Computed values

Calculations on Tl$_{\mathrm{i}}$ in rhombohedral Cd1 N3 O6 Tl1 in R3 with r²SCAN with HSE06 band edges yield a classical barrier ΔE$_{b}$ for non-radiative hole capture in the 0 charge state of 0.44 eV.

With r²SCAN, we obtain for neutral v$_{\mathrm{Al}}$ in cubic Al1 Mn2 V1 in Fm$\bar{3}$m (Al-rich) (remark: ends as V on Al's site beside a vacancy of V) a formation energy of 2.88 eV.

Calculations on interstitial Fe (Fe$_{\mathrm{i}}$) diffusion in corundum Al$_{2}$O$_{3}$ (q=+2) with r²SCAN (remark: only the highest hops were relaxed with spin polarisation; At the saddle of hop 2, ⟨S²⟩ is above 1, so a quintet or higher spin is mixed in too; At the saddle of hop 2 the triplet is lower still, by 0.19 eV, so the defect may change its spin there; The program's test found that the saddle of hop 2 is a crossing of two electronic states; At the saddle of hop 5, ⟨S²⟩ is above 1, so a quintet or higher spin is mixed in too; At the saddle of hop 5 the triplet is lower still, by 0.14 eV, so the defect may change its spin there; If the spin changes on the way, to 4 unpaired electrons, the barrier in r2SCAN could be as low as 3.06 eV; If the spin changes on the way, to 2 unpaired electrons, the barrier in r2SCAN in the smaller cell could be as low as 3.61 eV) yield a migration energy barrier E$_{mig}$ (for transport at least along [0 0 1]) of 4.33 eV.

With r²SCAN, we obtain for amorphous Fe41P22Zr19Co18 (remark: a learned potential made the glass; the density missed its lab check) a mean coordination by solid-angle shells of 11.820 and a mean bond length by solid-angle shells of 2.667 Å.

Calculations on tetragonal Cu1 Mn1 Rh6 in P4/mmm with r²SCAN + spin-orbit coupling yield a magneto-crystalline anisotropy energy density K$_{MCA}$ of 0.47 MJ/m³ and an E$_{MAE}$ of 0.31 meV per magnetic atom.

With r²SCAN, we obtain for hexagonal Al3 Mn1 Pd2 Ti3 in P$\bar{6}$2m a mean spins by Hirshfeld partitioning (Mn) of 0.33 μB.

With r²SCAN + spin-orbit coupling, we obtain for Ti3Au4In in P4/mmm an orbital moment per In atom (M ∥ c) of 0.001 Bohr magnetons, an orbital magnetic moment of gold with spins along [110] of -0.001 Bohr magnetons and an orbital magnetic moment of indium with spins along [110] of -0.004 Bohr magnetons.

With r²SCAN + spin-orbit coupling, we obtain for tetragonal Fe1 Pt2 Rh5 in I4/mmm an orbital moment per Fe atom (M ∥ c) of 0.051 Bohr magnetons, an orbital contribution to the Fe magnetic moment with spins oriented along the a axis of 0.048 Bohr magnetons and an orbital contribution to the Pt magnetic moment with spins oriented along the a axis of 0.007 Bohr magnetons.

Calculations on the 197Au Mössbauer spectrum of hexagonal Au1 Bi1 C2 Hf4 in P$\bar{6}$m2 with r²SCAN yield an Au quadrupole splitting of -4.89 mm/s, an EFG V$_{zz}$ (Au) of -46.1 ×10²¹ V/m² and an EFG asymmetry parameter η at the Au site of 0.00.

Calculations on CaFe2Si2 in I4/mmm with r²SCAN (remark: With all its spins parallel, the crystal lies 7.2 meV per spin above this order in r2SCAN, which is far more than in the model. So its spins don't follow the model, and none of these values can be relied on) yield a Curie–Weiss temperature of 451 K.

With r²SCAN, we obtain for orthorhombic Au2 Bi1 Pd1 in Pmmn an EFG V$_{zz}$ (Au) of 12.3 ×10²¹ V/m² and an EFG asymmetry parameter η at the Au site of 0.22.

Calculations on Mg6CoO8 in Fm-3m with r²SCAN+U yield a Curie–Weiss temperature of -3.9 K.

With r²SCAN, we obtain for orthorhombic La2 Mn1 Rh2 in Immm an elastic stiffness C55 of 6.3 GPa.

Calculations on Fe$_{\mathrm{In}}$ in In1 P1 with HSE06 yield a 0–0 transition energy for electron capture starting from charge state 0 of 0.84 eV, a Franck-Condon shift d$_{FC}$ for capture of an electron by a center of charge 0 of 0.15 eV, a mean phonon energy of the q → q − 1 electron-capture transition with q = 0 of 32 meV, a vertical emission energy for radiative electron capture by the 0 state of 0.69 eV and a photoluminescence linewidth at 300 K for recombination of a conduction-band electron with the defect in charge state 0 of 0.22 eV.

Calculations on cubic PbS(111) on top of rhombohedral NiTiO$_{3}$(0001) with r²SCAN+rVV10 with HSE06 band edges (remark: this method missed its lab check) yield a ΔE$_{c}$ (PbS relative to NiTiO$_{3}$) of -1.13 eV.

Calculations on monoclinic Ac2 Cr1 Mg1 O6 in P2$_{1}$/c with r²SCAN + spin-orbit coupling yield a magneto-crystalline anisotropy energy density K$_{MCA}$ of 0.0011 MJ/m³ and an E$_{MAE}$ of 0.0008 meV per magnetic atom.

Calculations on orthorhombic K1 O6 S1 V1 in P2$_{1}$2$_{1}$2$_{1}$ (300 K) with r²SCAN yield a κ-weighted median phonon group velocity for transport along the most conductive direction of 2.5 km s⁻¹.

Calculations on monoclinic Cs1 Mn1 O8 Tc2 in C2/m with r²SCAN yield a Curie–Weiss temperature of 136 K.

Calculations on quadruple perovskite CaCu$_{3}$Mn$_{4}$O$_{12}$ in Im$\bar{3}$ (300 K) with r²SCAN+U yield a % of heat-carrying phonon scattering from 4ph processes of 5.

Calculations on W$_{\mathrm{Ta}}$ in alumotantite (AlTaO$_{4}$) with r²SCAN with HSE06 band edges yield a zero-phonon line for hole capture in charge state 0 of 3.71 eV.

Calculations on hexagonal Cr1 Sb2 Sc6 in P$\bar{6}$2m with r²SCAN + spin-orbit coupling yield a magneto-crystalline anisotropy energy density K$_{MCA}$ of -0.0053 MJ/m³ and an E$_{MAE}$ of -0.0068 meV per magnetic atom.

Calculations on tetragonal Fe1 Ni5 V4 in P4/mmm with r²SCAN + spin-orbit coupling yield an orbital moment per Fe atom (M ∥ c) of 0.051 Bohr magnetons and an orbital contribution to the Fe magnetic moment with spins oriented along the a axis of 0.048 Bohr magnetons.

Calculations on triclinic Cl8 H2 Os1 Rb1 in P$\bar{1}$ with r²SCAN+rVV10 yield an Os quadrupolar coupling magnitude of 130 MHz and a max. NQR freq. (Os) of 74.3 MHz.

Calculations on Ca3AuAl3 in C2/m with r²SCAN yield an EFG V$_{zz}$ (Au) of 17.0 ×10²¹ V/m², an EFG asymmetry parameter η at the Au site of 0.11, an Au quadrupolar coupling magnitude of 225 MHz and a max. NQR freq. (Au) of 113 MHz.

With r²SCAN, we obtain for the 193Ir Mössbauer spectrum of La4Ir in I41/amd an Ir quadrupole splitting of -8.41 mm/s, an EFG V$_{zz}$ (Ir) of -54.5 ×10²¹ V/m² and an EFG asymmetry parameter η at the Ir site of 0.00.

With r²SCAN with HSE06 band edges, we obtain for Ti on Nb's site in fergusonite LuNbO4 in C2/c (in the growth that favours it most) a formation energy at the VBM for charge state +1 of 0.97 eV, a formation energy at the VBM for charge state 0 of 1.64 eV and a formation energy at the VBM for charge state -1 of 2.60 eV.

With r²SCAN, we obtain for N on O's site next to a vacancy of O in rhombohedral LaAlO3 in R-3c (remark: N_O–v_O(+5) may not be converged) a metastable (+5/+4) charge transition level above the VBM of 0.02 eV.

Calculations on K$_{\mathrm{i}}$ in cubic K3 N11 P6 in P4$_{1}$32 (at the chemical potentials of the host's decomposition phases) with r²SCAN with HSE06 band edges yield a formation energy at the VBM for charge state +1 of -1.64 eV.

Calculations on RbRhF6 in R-3 with r²SCAN + spin-orbit coupling yield a magneto-crystalline anisotropy energy density K$_{MCA}$ of 0.98 MJ/m³ and an E$_{MAE}$ of 0.76 meV per magnetic atom.

With r²SCAN+rVV10, we obtain for the 193Ir Mössbauer spectrum of rhombohedral Ir1 Se8 Ti3 in R$\bar{3}$m an Ir quadrupole splitting of -2.31 mm/s, an EFG V$_{zz}$ (Ir) of -15.0 ×10²¹ V/m² and an EFG asymmetry parameter η at the Ir site of 0.00.

With r²SCAN, we obtain for tetragonal Ir1 La1 N1 Si1 in P4/nmm an Ir quadrupolar coupling magnitude of 238 MHz and a max. NQR freq. (Ir) of 119 MHz.

Calculations on rhombohedral Mg1 Sc2 Zr1 in R3m with r²SCAN yield a Zr quadrupolar coupling magnitude of 24.4 MHz and a max. NQR freq. (Zr) of 7.32 MHz.